Within r2SCAN, InOSr3 (space group Pm-3m) is found to have a volume of 28 Å³ per atom.